Calculated properties

formula, symmetry, case, theory, remark, result
RuIr₂O₆, "P4₂/mnm, no. 136", (110)-oriented surface, r²SCAN, -, WF 5.82 eV
AgSbTeO6, P-31c, "(0001) surface, another cut", r²SCAN, may be polar, specific surface energy 0.66 J/m2
ZrOs₈B, "P3̄1m, no. 162", -, r²SCAN, -, ρ 19.26 g/cm3; formation energy with respect to competing phases 280 meV/atom; atomisation energy per atom 7.56 eV atom⁻¹; DOS(EF) 0.81 per eV per atom
InAlO3, P63/mmc, -, r²SCAN, -, theoretical minimum direct energy gap 3.36 eV